First-principles data

rev-vdW-DF2 gives adsorbed CH₂ on clean RuAl(110) (coverage 1.00 per nm², intact) (remark: the same calculation in r2SCAN+rVV10 missed its lab check) an adsorption energy (negative if bound) of -4.49 eV.
ωB97M-V//r2SCAN+rVV10 gives HfF₄ on dehydrated amorphous SiO₂ with strained, exposed Si and 1.4 free OH/nm² (coverage 0.69 per nm², intact) (remark: the same calculation in r2SCAN+rVV10 missed its lab check; partly dissociated, with a bond stretched by over 18%; one small patch, and a learned potential made the glass; the surface is metastable, as it has a lower form; at best metastable, as a reacted form is lower in r2SCAN+rVV10) an adsorption energy (negative if bound) of -2.62 eV.
HSE06-D3//r2SCAN+rVV10 gives Hf(NMe2)4 adsorbed on AlN(0001), with NH2 on three in four of the top Al atoms and NH3 on the rest (coverage 1.00 per nm², intact) (remark: not checked against measurements; the slab has an unscreened polarization field) an adsorption energy (negative if bound) of -0.81 eV.
RPBE predicts that C2H2 adsorbed on TiN(111), with a full layer of NH in the places of the next N (coverage 1.08 per nm², intact) (remark: not checked against measurements; an idealized termination) has an adsorption energy (negative if bound) of -0.04 eV.
r2SCAN+rVV10 gives O₃ on an otherwise clean Ni(111) surface (coverage 1.20 per nm², intact) (remark: this method missed its lab check; a lower site may have been missed; at best metastable, as a reacted form is lower in r2SCAN+rVV10) an adsorption energy (negative if bound) of -3.59 eV.
RPBE//rev-vdW-DF2 gives Al(CH3CH(CH2)CH3)3 adsorbed on Al-terminated θ-CuAl2(001) precovered with 2.7 CH3CH(CH2)CH3 per nm² (1.83 nm² cell) (remark: the same calculation in rev-vdW-DF2 missed its lab check on clean surfaces; the layer rearranges into a higher form than its reference, and a lower one may exist; it may split as it lands; the search may have missed a lower arrangement of the layer) an adsorption energy (negative if bound) of 2.10 eV.
RPA@PBEsol//r2SCAN+rVV10 gives H₂S* on diamond(100)-2×1 with singly H-terminated dimer atoms (coverage 0.99 per nm², intact) (remark: not checked against measurements) an adsorption energy (negative if bound) of -0.11 eV.
r2SCAN+rVV10 predicts that SiF₂ on an otherwise clean Cu(111) surface (coverage 1.14 per nm², intact) (remark: this method missed its lab check; a lower site may have been missed) has an adsorption energy (negative if bound) of -2.15 eV.